First-principles data

[PBE+D3] hexagonal Nd3Ni13B2 [P6/mmm]: lattice constant a = 4.978 Å, lattice constant c = 10.835 Å [lab value: a = 5.023 Å (298 K)]